Computed values

With r2SCAN meta-GGA, we obtain for the (11-20) facet of scandium indium oxide ScInO3 [No. 161] (8.1-Å-thick slab) a mean nearest-neighbour (NN) spacing of 2.053 Å, an extent of the slab's atomic coordinates along the surface normal of 7.350 Å and a min. internuclear distance of 1.919 Å.